KCuI3 (space group P63/mmc, no. 194) by DFT (PBE) => heat of formation -0.74 eV per atom
HfZrSn2O8 (space group P-4m2, no. 115) by LAK (remark: doubtful: it includes the strain energy of another functional's geometry) => heat of formation -2.88 eV per atom
MoSSe (space group P-3m1, no. 164) by PET-OMAD-S+D3(BJ) (machine-learned potential) => heat of formation -0.89 eV per atom
SnGe2N4 (space group Imma, no. 74) by r²SCAN+rVV10 => heat of formation -0.01 eV per atom
Ca2CuO2Cl2 (space group I4/mmm, no. 139) by DFT (PBE) => heat of formation -2.17 eV per atom
YRu2Ge2 (space group I4/mmm, no. 139) by PET-OMat-S (machine-learned potential) => heat of formation -0.64 eV per atom
HfTaFe4 (space group P63mc, no. 186) by DFT-LDA (remark: doubtful: it includes the strain energy of another functional's geometry) => heat of formation -0.29 eV per atom
Cs2PbSnI6 (space group P4/m, no. 83) by PET-OMat-S (machine-learned potential) => heat of formation -1.12 eV per atom
Ge2SbAlTe5 (space group P3m1, no. 156) by r2SCAN meta-GGA (remark: doubtful: it includes the strain energy of another functional's geometry) => heat of formation -0.15 eV per atom
GeSb2Te4 (space group R3m, no. 160) by WC (remark: doubtful: it includes the strain energy of another functional's geometry) => heat of formation -0.10 eV per atom [observed: GeSb2Te4 (phase not stated): formation enthalpy -92 kJ/mol]
Fe2Si2O7 (space group C2/c) by PBE+U => heat of formation -2.51 eV per atom
Mo3VS8 (space group P-6m2, no. 187) by PBE+D3(BJ) => heat of formation -1.01 eV per atom
TiVO4 (space group I-4m2), started as I-4m2 by DFT (PBE) => heat of formation -2.66 eV per atom
Y3AlN4 (space group Cmmm, no. 65), Immm order with 42% unlike pairs by PET-MAD-S 1.6 (machine-learned potential) => heat of formation -1.64 eV per atom
LaPb2TaO6 (space group R3) by DFT (PBEsol) => heat of formation -2.32 eV per atom
SiSn (space group F-43m, no. 216) by TPSS (remark: doubtful: it includes the strain energy of another functional's geometry) => heat of formation 0.17 eV per atom
epsilon-Cu3Sn (space group Pmmn) by DFT-LDA (remark: doubtful: it includes the strain energy of another functional's geometry) => heat of formation 0.00 eV per atom [observed: formation enthalpy -32.8 kJ/mol (orthorhombic Cu3Ti type)]
SnTiMoTe6 (space group Cm, no. 8) by PET-OMat-S (machine-learned potential) => heat of formation -0.31 eV per atom
CsAgO (space group Cmcm, no. 63) by DFT (PBEsol) => heat of formation -0.79 eV per atom
L12 Co3Pt by DFT (PBEsol) => heat of formation -0.04 eV per atom
Cd3InAlO6 (space group R3m, no. 160) by r2SCAN meta-GGA (remark: doubtful: it includes the strain energy of another functional's geometry) => heat of formation -1.56 eV per atom
Co3GeSnS2 (space group R-3m, no. 166), spins ferromagnetic by DFT-LDA (remark: doubtful: it includes the strain energy of another functional's geometry) => heat of formation -0.49 eV per atom
LiMgC12 (space group P6/mmm, no. 191) by DFT (PBE) => heat of formation 0.01 eV per atom
Ca2ZrTiO6 (space group P4/mmm, no. 123) by DFT (PBE) => heat of formation -3.11 eV per atom
CuGaSeTe (space group Cc, no. 9) by DFT (PBEsol) => heat of formation -0.34 eV per atom
Ge2Si3C3Sn2 (space group R3m) by DFT-LDA (remark: doubtful: it includes the strain energy of another functional's geometry) => heat of formation 0.50 eV per atom
BaCaCd4Sb4 (space group P2/m, no. 10) by DFT (PBE) => heat of formation -0.51 eV per atom
Bi2Se3 (space group R-3m, no. 166) by DFT-LDA (remark: doubtful: it includes the strain energy of another functional's geometry) => heat of formation -0.01 eV per atom [observed: formation enthalpy -33.9 kcal/mol (298 K, vapour pressure)]
Co3Pd3Sn2 (space group R3m) by RPBE (remark: doubtful: it includes the strain energy of another functional's geometry) => heat of formation 0.05 eV per atom
TaMo3N4 (space group R-3m, no. 166) by WC (remark: doubtful: it includes the strain energy of another functional's geometry) => heat of formation -0.43 eV per atom
InGaAlSb3 (space group Imm2, no. 44) by r2SCAN meta-GGA (remark: doubtful: it includes the strain energy of another functional's geometry) => heat of formation -0.23 eV per atom
Li2Nb2O3Se3 (space group R3, no. 146) by DFT (PBEsol) => heat of formation -1.52 eV per atom